The point defect Sr_La in InCu₄La in F4̄3m (1/4 substitution) was studied in rVV10 (remark: doubtful: it includes the strain energy of another functional's geometry), where its substitution energy equals 0.71 eV. Within DFT-PBEsol, the neutral point defect v_Hg (next to 4 S) in ordered Cd₀.₆Hg₀.₄S₀.₈Te₀.₂ in Imm2 (supercell size: 30 atoms, reference: pure elements) is found to have a defect formation energy of 2.50 eV. Within DFT-PBEsol, RuPtAgAl6 in P4mm is found to have a cell volume per atom of 17.6 A^3/atom. Within DFT-r2SCAN, Al₅NiRu₅Nb in I4̄m2 is found to have a lattice parameter along the a axis of 4.246 Å and a c of 17.95 Å. Sc₅GeSe₅ in P1̄ was studied in HSEsol, where its density of states within about 0.4 eV of the Fermi energy equals 0.201 states/eV per atom. The point defect Ga_Hg in ordered Cd₀.₇₅Hg₀.₂₅S in P4̄3m (1/4 substitution) was studied in MS0 (remark: doubtful), where its substitution energy equals -0.39 eV. The neutral point defect v_Ga in GaBiO₃ in Pnma (supercell size: 40 atoms, reference: pure elements) was studied in DFT-PBEsol, where its defect formation energy equals 5.95 eV. pyrite-type ruthenia was studied in DFT-PBEsol, where its density of states within about 0.4 eV of the Fermi energy equals 0.535 states/eV per atom. ZrAg₂Sr₂S₅(010) surface in C2/m (film 7.7 angstroms in thickness) was studied in DFT-PBEsol, where its E_surf equals 0.61 J/m2. ordered Na₀.₅Li₀.₅TiIrSn in P4̄m2 was studied in DFT-HSE06, where its absorption edge at α = 10 μm⁻¹ equals 2.209 eV, its R at 589 nm equals 45.38 %, its n(589 nm) equals 5.126, its imaginary refractive index (589 nm) equals 0.127, its n(193 nm) equals 1.691 and its imaginary refractive index (193 nm) equals 2.605. A neutral Pb-on-Se antisite (site 2 of 5) in Pb2Sn4Se5Te in P3m1 (36-atom cell, from the pure elements) was studied in PET-OMat-S (machine-learned potential), where its defect formation energy equals 2.23 eV. Within HISS, ZnPd₂Mg₆(112̄0) surface in P3̄m1 (film 6.9 angstroms in thickness) is found to have a theoretical E_gap of 0.00 eV. The point defect P_S (4-fold site) in Sc₃S₄ in P1̄ (1/16 substitution) was studied in DFT-PBEsol, where its density of states within about 0.4 eV of the Fermi energy equals 0.253 states/eV per atom. Within DFT-PBEsol, ordered MnSi₀.₅Ge₁.₅ in Amm2 (remark: not the ground state) is found to have a net magnetic moment μ of 0.32 μB/atom. W₃Nb₄ in Cm was studied in DFT-PBEsol, where its min. optical phonon freq. at Γ (imag. as negative) equals 106.6 cm^-1. Within DFT (LDA), the neutral point defect v_Zn in Zn₂Ni₃Ba in P6/mmm (36 atoms per supercell) is found to have a density of states within about 0.4 eV of the Fermi energy of 0.570 states/eV per atom. Within r²SCAN+rVV10, ordered Hg₀.₅Zn₀.₅Te(100) surface in Pna2₁ (film 7.7 angstroms in thickness) is found to have an ionisation energy of 5.29 eV. Within r²SCAN+rVV10, NiTaGe in Pnma is found to have a cell volume per atom of 13.9 A^3/atom. The neutral point defect v_C in GeSiC in P3̄m1 (24 atoms per supercell) was studied in DFT-r2SCAN, where its density of states within about 0.4 eV of the Fermi energy equals 0.143 states/eV per atom. Ir₃Y in C2/m was studied in DFT-r2SCAN, where its cell volume per atom equals 17.5 A^3/atom. Within rev-vdW-DF2, the point defect Ge_In in chalcopyrite silver indium disulfide (1/8 substitution) (remark: doubtful: it includes the strain energy of another functional's geometry) is found to have a substitution energy of 1.25 eV. Within r²SCAN+SOC, BiPd₂Ca₂(010) surface in C2/c (film 11.3 angstroms in thickness) is found to have a theoretical E_gap of 0.00 eV. Within optB88-vdW, the (10-11) surface of Mg2YAs2 in P-3m1 (13.1 Å film) is found to have an E_vac − E_F of 2.82 eV. Within DFT-r2SCAN, Zn₂AuCa(001) surface in Cmcm (film 10.2 angstroms in thickness) is found to have an average nearest-neighbor distance of 2.671 Å, a slab thickness d between the centres of the outermost atoms of 9.113 Å and a separation of the closest pair of atoms of 2.511 Å.